First-principles data

## MnHgTe₂ in R3̄m, No. 166, (112̄0) facet, thickness t = 7.6 Å
LDA results
WF: 4.71 eV